DFT results

Q: What does ωB97X-D3(BJ) give for the transition state of the gas-phase ligand exchange GeCl4 + In(CH3)3 → GeCl3CH3 + In(CH3)2Cl (singlet path)?
A: The d(Ge–Cl) of the breaking bond is 2.21 Å, the MBO of the breaking Ge–Cl bond is 0.82, the d(In–C) of the breaking bond is 2.27 Å, the MBO of the breaking In–C bond is 0.62, the incipient Ge–C bond distance is 2.54 Å and the Ge–C Mayer bond order (forming bond) is 0.43.

Q: What does ωB97X-D3(BJ) give for the pre-abstraction complex for GeCl₂ + SiCl₃ → GeCl + SiCl₄ (gas phase) (spin multiplicity 2)?
A: The Ge–Cl distance (bond broken in the reaction) is 2.15 Å, the Mayer bond order (MBO) of the Ge–Cl bond cleaved during the reaction is 1.06, the Si–Cl distance (bond formed in the reaction) is 3.63 Å and the Si-Cl Mayer bond order (bond formed by the reaction) is 0.05.